First-principles data

formula	space group	theory	mean Bader basin volume (Ni) [Å³]	mean Bader basin volume (Rh) [Å³]	mean Bader basin volume (B) [Å³]
NiRhB	F-43m, cubic	r2SCAN	10.1	14.7	7.0